DFT results

r2SCAN gives Cu₃NbSe₂S₂ (Cmm2) a thermal expansion contribution to the band gap temperature coefficient at 300 K of 0.03 meV/K, a lattice expansion contribution to the zero-point renormalization of the band gap of 4 meV and a band gap shift at 300 K due to zero-point and thermal lattice expansion of 10 meV.
r2SCAN gives the barium lanthanum fluoride BaLa₂F₈ (C2/m) a maximum phonon wavenumber of 443 cm^-1, a highest Γ-point LO phonon wavenumber of 443 cm^-1, an arithmetic mean of the phonon frequencies of 214 cm^-1, a θD (from mean phonon frequency) of 411 K, a width of the widest forbidden frequency range between phonon bands of 14 cm^-1 and an E_ZPE of 39.9 meV atom⁻¹.
r²SCAN+rVV10 gives the barium antimonide BaSb₃ (C2/m) a per cent change in a-axis length for a unit-cell volume change of 1 per cent of 0.31, a Δb/b (%) per 1% ΔV/V of 0.33 and an axial strain εc (%) at a volume strain of 1% of 0.37.
r2SCAN gives Ca₂YSbO₆ (R3) (remark: signs depend on the cell's orientation) an electro-optical coefficient r33 of 2.32 pm/V, an electro-optical coefficient r22 of -0.57 pm/V, an electro-optical coefficient r41 of 0.15 pm/V, an electro-optical coefficient r11 of 0.13 pm/V, an electro-optical coefficient r51 of -0.12 pm/V and an electro-optical coefficient r13 of 0.03 pm/V.
r²SCAN+U predicts that the strontium iron niobium oxide Sr₄FeNbO₈ (Cmmm) (at 300 kelvin) has a κL along a of 2.4 W m⁻¹ K⁻¹, a κL along b of 1.7 W m⁻¹ K⁻¹ and a lattice part of the thermal conductivity along c of 2.5 W m⁻¹ K⁻¹.
HSE06 predicts that C₄H₅LiO₆ (P2₁) has an optical dielectric constant of 2.29, a refractive index (RI) of 1.51, a Δn of 0.099, a normal-incidence reflectance below the band gap of 0.042 and an electronic part of the polarisability (αel) of 10.5 Å³ per formula unit.
r²SCAN+rVV10 gives ordered MgTe₀.₇₅Se₀.₂₅ (P4̄m2) a vibrational contribution to the free energy at 50 K of 30 meV atom⁻¹, a vibrational contribution to the free energy at 100 K of 25 meV atom⁻¹, a vibrational contribution to the free energy at 200 K of 3 meV atom⁻¹, a vibrational contribution to the free energy at 298 K of -30 meV atom⁻¹, a vibrational contribution to the free energy at 600 K of -173 meV atom⁻¹ and a vibrational contribution to the free energy at 1000 K of -422 meV atom⁻¹.
r2SCAN predicts that Sr2ScAlO5 (Ima2) (at 600 K) has a 50% quantile of the κL-weighted phonon frequency distribution of 93 cm^-1 and a 90% quantile of the κL-weighted phonon frequency distribution of 492 cm^-1.